trigonal MoRuIrO6 (space group P3m1), -1% biaxial strain parallel to (0001) by HSE12s -> net moment 0.21 μB/atom
cubic MnGe4 (space group Im-3m) by HSE06 -> net moment 0.77 μB/atom
trigonal ReFeCo (space group P3m1) by HSE06 -> net moment 1.89 μB/atom
tetragonal TaNi (space group P4/mmm), at the lattice parameters of TaPd by r²SCAN+rVV10 -> net moment 0.14 μB/atom
Mn2As2O7 (space group C2/m) by PBEsol (remark: not the ground state) -> net moment 0.91 μB/atom
Ba3Fe2PbO9 (space group P-3m1) by r²SCAN+rVV10 (remark: not the ground state) -> net moment 0.53 μB/atom
Co8N (space group Fm-3m) by HSE06 (remark: doubtful: the cells may be in different spin or electronic states, so their differences needn't come from the stated change) -> net moment 1.59 μB/atom
trigonal Mn2RuC6As6 (space group P-31m) by PBEsol+SOC -> net moment 0.67 μB/atom
Ag3Pd5Ni2 (space group Pm) by PBEsol -> net moment 0.18 μB/atom
Co2RuSn (space group Fm-3m) by r²SCAN+SOC -> net moment 1.26 μB/atom
cubic Ni4SnSiO8 (space group F-43m) by LMBJ -> net moment 0.57 μB/atom
tetragonal MgTaCo2 (space group P4/mmm), +0.8% biaxial strain parallel to (001) by PBEsol -> net moment 0.11 μB/atom
tetragonal Ti2AuAg3 (space group P4mm) by r²SCAN -> net moment 0.22 μB/atom
tetragonal Ti4CrC4 (space group I4/m) by PBEsol -> net moment 0.19 μB/atom
tetragonal La2Cr2O3Te2 (space group I4/mmm) by r²SCAN+SOC (remark: not the ground state) -> net moment 0.89 μB/atom
tetragonal Ti2Au3Ag (space group P4mm) by PBEsol -> net moment 0.11 μB/atom